Simulation summary

Formula  Case  Functional  Remark  Transition level above valence band (+1/-1) [eV]  Transition level below conduction band (+1/-1) [eV]
InGaZnO4 glass  carbon at the gallium position, mean across sites  HSE06  this method failed its lab check; a learned potential made the glass; often metastable  3.35  -0.63